First-principles data

Q: What does r2SCAN give for Ge_Sb (site 1 of 2) in triclinic In₇As₄Sb₃ (P1) (1 out of 6)?
A: The cell parameter a is 6.272 Å, the unit-cell parameter b is 7.674 Å, the length of lattice vector c is 9.913 Å, the average bond length at the dopant site (4 nearest neighbors) is 2.629 Å and the volume change per atom is -1.728 %.

Task: estimate the PBEsol result for NaKH2 (P4/mmm).
Answer: cell parameter a 3.712 Å, length of lattice vector c 5.239 Å, density ρ 1.475 g/cc, average nearest-neighbour interatomic distance 2.620 Å and average nearest-neighbor distance around H (CN = 6) 2.623 Å